ordered Mg0.5Hg0.5SnAs1.5P0.5 [P1], +2.25% (001) biaxial strain | r2SCAN | mean atomic volume: 27.8 Å³/atom
Al4Fe6MnHf [C2/m] | PBEsol | mean atomic volume: 11.9 Å³/atom
AuPdCa2 [Fm-3m] | HSE06 | mean atomic volume: 23.3 Å³/atom
GaAl3As4 [Amm2] | PET-MAD-S 1.6 (machine-learned potential) | mean atomic volume: 22.9 Å³/atom